Computed values

crystal & symmetry & system & method & remark & heat of formation [eV atom⁻¹] \\
\hline
As$_{2}$La$_{3}$Se & Immm & - & LAK & doubtful: it includes the strain energy of another functional's geometry & -1.94 \\
Hg$_{2}$MgSSe$_{2}$ & Cmc2$_{1}$ & - & rev-vdW-DF2 & doubtful: it includes the strain energy of another functional's geometry & -0.54 \\
Bi$_{2}$GaInS$_{2}$ & Cm & - & r2SCAN+D4 & doubtful: it includes the strain energy of another functional's geometry & -0.45 \\
F$_{4}$NbRb$_{2}$ & I4/mmm & - & r2SCAN-L & - & -2.40 \\
Al$_{4}$GaInN$_{4}$P$_{2}$ & Cm & - & DFT-PBEsol & - & -0.53 \\
ZnHOF & R3m & started as R3m & SevenNet-0 (machine-learned potential) & - & -1.65 \\
RhRuScZr & P4mm & - & MACE-MPA-0 (machine-learned potential) & - & -0.81 \\
Ti4HfRu & P4/mmm & - & DFT-PBEsol & - & -0.22 \\